DFT results

the dissociation of adsorbed IrCl(CO)3 into adsorbed Ir(CO)3 and adsorbed Cl on the Si-terminated (011) surface of IrSi (b < a < c setting) precovered with 19.1 Ir per nm² (1.57 nm² cell) was studied in harmonic transition-state theory on optB88-vdW//rev-vdW-DF2 (remark: the same calculation in rev-vdW-DF2 missed its lab check on clean surfaces' barriers; an adsorbed state may be short-lived; it may split as it lands; may be too fast, as any rise to the separated fragments isn't counted), where its lg(k_fwd/s⁻¹) at 200 °C equals 10.0, its lg(k_fwd/s⁻¹) at 300 °C equals 10.3 and its lg(k_fwd/s⁻¹) at 400 °C equals 10.5.